Simulation summary

the gas-phase reaction V(NtBu)(NMe2)3 → V(NtBu)(NMe2)2 + NMe2 by PBE0-D3(BJ) → V-L bond length in the reactant (L = leaving ligand, bound through N) 1.873 Å, Wiberg-Mayer bond order to the leaving group (total) 0.84, relaxed force constant (1/compliance constant) of the scissile bond 310 N/m, Bader charge of the leaving ligand in the reactant -0.49 e, vertical electronic dissociation energy (unrelaxed fragments) 325 kJ mol⁻¹
Na/Al co-doped rocksalt ZnO with 16.7% Na and 16.7% Al on the cation sites, relaxed lattice parameters and positions (zero stress), one Zn32Na8Al8O48 SQS, no configurational averaging by r2SCAN+rVV10 → CN_eff(Zn) 5.6, mean interatomic distance from Zn to its bonded neighbors 2.117 Å, CN_eff(Al) 5.7, mean interatomic distance from Al to its bonded neighbors 1.936 Å, CN_eff(Na) 5.9, mean interatomic distance from Na to its bonded neighbors 2.239 Å
non-crystalline In–Ga–Zn oxide with [In]:[Ga]:[Zn] = 1:1:4, In atom (neighbours O at 2.16, 2.16, 2.20, 2.22, 2.23 and 2.31 Å; nearest metal Zn at 3.05 Å; 5.56 Å from the defect) at an O vacancy (charge +1; the missing O was bonded to 4 Zn; nearest metals Zn at 2.0 Å, Zn at 2.1 Å, Zn at 2.2 Å, Zn at 3.2 Å and Zn at 3.3 Å) by LAK on r2SCAN geometries (remark: a learned potential made the glass; this form is never the stable one in HSE06) → s-like net spin within the atom's PAW radius 0.003 electrons, p-orbital spin population in the atom's PAW sphere 0.001 electrons, nd↑ − nd↓ in the atom's PAW sphere 0.001 electrons
the gas-phase dissociative ionization e⁻ + ZnCl(NiPr2) → Zn(NiPr2)⁺ + Cl + 2 e⁻ by r2SCAN-D4//ωB97X-D3(BJ) (remark: not checked against measurements; a ground state's spin is unsure) → thermochemical threshold at 0 K 11.45 eV
amorphous Ta2O5 with 4.7×10¹⁴ OH/cm², reaction O-H* + MoO2Cl2 → O-MoO2Cl* + HCl at a full inhibitor layer of trimethoxy(propyl)silane (bound by Si(nPr)(OMe)3 + H* → SiC5H13O2* + CH4O; 1.6 per nm²), less one molecule per cell,, A = 1.27 nm², P = 10 Pa by transition-state theory on optB88-vdW//r2SCAN+rVV10 (remark: not checked against measurements; an unconfirmed saddle; one patch of a glass that a learned potential made; the slab has a lower form; with estimated vibrations) → log10(net TOF / s⁻¹) at 250 °C, without competing reactions 3.8, log10(net TOF / s⁻¹) at 400 °C, without competing reactions 3.2, log10(net TOF / s⁻¹) at 550 °C, without competing reactions 2.6
BH3(ads) → BH2(ads) + H(ads) on Mo(110) at a B precoverage of 23.2 nm⁻², surface cell area 1.12 nm² by r2SCAN+rVV10//rev-vdW-DF2 (remark: the same calculation in rev-vdW-DF2 missed its lab check on clean surfaces' barriers) → reaction barrier measured from the adsorbed reactant 0.13 eV, TS energy vs. gas-phase reactant -1.96 eV, ETS(covered) − ETS(clean), both relative to the gas phase 0.86 eV
monoclinic HfO2(001) with a bridging hydroxyl coverage of 7.6 OH/nm², reaction O-H* + O-MoO2Cl* → (O)2MoO2* + HCl (later ligand exchange; following O-H* + MoO2Cl2 → O-MoO2Cl* + HCl; the grafted Mo is bonded to two O and one OH of the surface), 1.06 nm² surface cell by HSE06-D3(BJ)//r2SCAN+rVV10 (remark: r2SCAN+rVV10 missed its lab check on barriers; a lower path may exist; the products lie above the transition state; the saddle covers only part of the step) → energy barrier 0.55 eV, effective energy barrier including the desorption step (largest climb from any state to any later state) 1.73 eV
amorphous Si3N4 with 4.3 NH2 and 4.3 NH per nm², reaction Ru(cymene)(chd) → Ru(cymene)* + chd (Ru(cymene)(chd) = (1,3-cyclohexadiene)(p-cymene)ruthenium), 1.16 nm² cell by HSE06-D3(BJ)//r2SCAN+rVV10 (remark: not checked against measurements; its edge-sharing tetrahedra may be unusually reactive; one patch of a glass that a learned potential made; the slab has a lower form) → final-state energy with products adsorbed, relative to reactants at infinite separation 1.75 eV, reaction energy between isolated reactants and isolated products 2.25 eV, ΔE, separated reactants → separated products, annealed surface 1.35 eV, desorption energy of the gaseous by-product 0.50 eV